Formula, Space group, Case, Method, Remark, Result
vacancy-ordered double perovskite Rb2TiCl6, Fm-3m, -, DFT-r2SCAN, -, ε_s 7
tetragonal cobalt zirconium germanide Co2ZrGe2, "I4/mmm, tetragonal", -1.6% biaxial strain in the (110) plane, DFT-r2SCAN, without LO-TO splitting, highest-frequency Γ mode without LO–TO splitting 349 1/cm
CsKHgTe, F-43m, -, WC, -, calculated E_g^dir 1.967 eV
Sb2Se2BrCl, Cm, -, DFT (LDA), -, mean atomic volume 27 A^3/atom
tetragonal silver indium gallium selenide Ag2InGaSe4, "I-42m, tetragonal", -, DFT-PBEsol, without LO-TO splitting, highest-frequency Γ mode without LO–TO splitting 244 1/cm
ScSbSe, P4/nmm, +4.5% uniaxial strain along [001], HISS+SOC, -, calculated band gap 0.0 eV
Ca2CoO3, Immm, -, DFT-PBEsol, -, frequency of the lowest Γ-point optical mode (negative values denote imaginary frequencies) 175.0 1/cm
half-Heusler LiMgAs, -, -, DFT (LDA), -, mean atomic volume 19 A^3/atom
BaBi2ZrO6, R-3, -, DFT-PBEsol, doubtful, hole effective mass (harmonic mean over directions) 1.376 m0
tetragonal ordered Hf0.5Zr0.5Au, "P4mm, tetragonal", -, DFT-PBEsol, -, electrical resistivity at 300 K 15 uOhm cm
Sc6InN7, R-3, -, DFT-PBEsol, -, electron effective mass 0.36 m0
hexagonal Sc3Ru3Ge2Si, "P-62m, hexagonal", -, MACE-MPA-0 (machine-learned potential), -, isotropic shear modulus μ (Hill approximation) 75.63 GPa; E_VRH 194.6 GPa; elastic stiffness coefficient c11 271.7 GPa; elastic stiffness coefficient c12 112.3 GPa; elastic stiffness coefficient c13 113.6 GPa; elastic stiffness coefficient c33 176.8 GPa
tetragonal nickel zirconium germanide Ni2ZrGe2, "I4/mmm, tetragonal", -, DFT-PBEsol, -, electrical resistivity at 300 K 18 uOhm cm
orthorhombic tantalum tungsten vanadium carbide Ta2WVC4, "Pmm2, orthorhombic", -, optPBE-vdW, -, mean atomic volume 11 A^3/atom
trigonal silver tin hydride Ag2SnH6, "P-3m1, trigonal", -, DFT-PBEsol, doubtful: the cell is unstable against strain in DFT, elastic stiffness coefficient c11 -80.74 GPa; elastic stiffness coefficient c12 110.6 GPa; elastic stiffness coefficient c13 15.21 GPa; elastic stiffness coefficient c33 27.67 GPa; elastic stiffness coefficient c44 -6.77 GPa
trigonal La4Sb2S3, "P-3m1, trigonal", -, DFT (LDA), -, calculated E_g^dir 0.754 eV